When Co₅Pd (P4/mmm, #123) is calculated with GGA-PBEsol (remark: without LO-TO splitting), the highest phonon wavenumber at q = 0 (without LO–TO splitting) is 263 cm⁻¹. When BaAuSbSe3 (P21/m) is calculated with PET-MAD-S 1.6 (machine-learned potential) (remark: without LO-TO splitting), the highest phonon wavenumber at q = 0 (without LO–TO splitting) is 206 cm⁻¹. When Hf₂SSe₃ (Pmn2₁, #31) is calculated with PET-OMAD-S+D3(BJ) (machine-learned potential) (remark: without LO-TO splitting), the highest phonon wavenumber at q = 0 (without LO–TO splitting) is 302 cm⁻¹. We ran PET-OMat-S (machine-learned potential) on Y₆FeSn₂ (P6̄2m, #189) (remark: without LO-TO splitting) and found that its highest phonon wavenumber at q = 0 (without LO–TO splitting) is 165 cm⁻¹. We ran GGA-PBEsol on SrAu₂Ag₂ (I4/mmm, #139) (remark: without LO-TO splitting) and found that its highest phonon wavenumber at q = 0 (without LO–TO splitting) is 146 cm⁻¹. We ran GGA-PBEsol on Ti₃MoPt (Cmcm, #63) (remark: without LO-TO splitting) and found that its highest phonon wavenumber at q = 0 (without LO–TO splitting) is 318 cm⁻¹. In experiments on MgWO4 (wolframite, P2/c), the highest zone-centre phonon is 916.8 cm⁻¹ (298 K, highest Raman-active mode, Ag; infrared modes not listed, Raman spectroscopy). When magnesium tungsten oxide (MgWO₄) (C2/c, #15) is calculated with PET-OMat-S+D3(BJ) (machine-learned potential) (remark: without LO-TO splitting), the highest phonon wavenumber at q = 0 (without LO–TO splitting) is 889 cm⁻¹. When Ti2Ni2CuAl5 (P4/mbm) is calculated with GGA-PBEsol (remark: without LO-TO splitting), the highest phonon wavenumber at q = 0 (without LO–TO splitting) is 456 cm⁻¹. We ran PET-MAD-S 1.6 (machine-learned potential) on Ta₂MoN₃ (Pmc2₁, #26) (remark: without LO-TO splitting) and found that its highest phonon wavenumber at q = 0 (without LO–TO splitting) is 727 cm⁻¹. We ran rev-vdW-DF2 on ScSiTe₃ (P3̄1m, #162) (remark: without LO-TO splitting) and found that its highest phonon wavenumber at q = 0 (without LO–TO splitting) is 497 cm⁻¹. We ran GGA-PBEsol on Pd8AuIn2 (Immm) (remark: without LO-TO splitting) and found that its highest phonon wavenumber at q = 0 (without LO–TO splitting) is 214 cm⁻¹. We ran GGA-PBEsol on LaAuCu2 (R3m) (remark: without LO-TO splitting) and found that its highest phonon wavenumber at q = 0 (without LO–TO splitting) is 205 cm⁻¹. We ran GGA-PBEsol on NbRuCo (P6₃/mmc, #194) (remark: without LO-TO splitting) and found that its highest phonon wavenumber at q = 0 (without LO–TO splitting) is 259 cm⁻¹. When Hf2NiGe2 (C2/m) is calculated with GGA-PBEsol (remark: without LO-TO splitting), the highest phonon wavenumber at q = 0 (without LO–TO splitting) is 317 cm⁻¹. We ran PET-MAD-S 1.6 (machine-learned potential) on BaIr₄In₆ (I4̄2m, #121) (remark: without LO-TO splitting) and found that its highest phonon wavenumber at q = 0 (without LO–TO splitting) is 208 cm⁻¹. We ran PET-MAD-S 1.6 (machine-learned potential) on TiNb₂Mo₃ (Amm2, #38) (remark: without LO-TO splitting) and found that its highest phonon wavenumber at q = 0 (without LO–TO splitting) is 248 cm⁻¹. When In5AsSb4 (I-4) is calculated with MACE-MPA-0+D3(BJ) (machine-learned potential) (remark: without LO-TO splitting), the highest phonon wavenumber at q = 0 (without LO–TO splitting) is 208 cm⁻¹. When Mg₃Ag₂Ga₄Al₂ (P3̄m1, #164) is calculated with GGA-PBEsol (remark: without LO-TO splitting), the highest phonon wavenumber at q = 0 (without LO–TO splitting) is 249 cm⁻¹. We ran MACE-MPA-0 (machine-learned potential) on Co₄Pt₃Ni (Immm, #71) (remark: without LO-TO splitting) and found that its highest phonon wavenumber at q = 0 (without LO–TO splitting) is 216 cm⁻¹. When MgNi2H3 (Cmce) is calculated with PET-OMat-S (machine-learned potential) (remark: without LO-TO splitting), the highest phonon wavenumber at q = 0 (without LO–TO splitting) is 1713 cm⁻¹. We ran EAM (force field) on Zr₃Ag₅ (P4/mmm, #123) (remark: doubtful: it relaxed to a cell whose proportions differ from the given one's by over 8%; without LO-TO splitting) and found that its highest phonon wavenumber at q = 0 (without LO–TO splitting) is 193 cm⁻¹. We ran GGA-PBEsol on TiNi4Al5 (P4/mmm) (remark: without LO-TO splitting) and found that its highest phonon wavenumber at q = 0 (without LO–TO splitting) is 364 cm⁻¹. We ran Stillinger-Weber (force field) on CdZn₂STe₂ (P3m1, #156) (remark: without LO-TO splitting) and found that its highest phonon wavenumber at q = 0 (without LO–TO splitting) is 411 cm⁻¹. We ran GGA-PBEsol on Sr₂Zn₂GeSn (P6̄m2, #187) (remark: without LO-TO splitting) and found that its highest phonon wavenumber at q = 0 (without LO–TO splitting) is 217 cm⁻¹.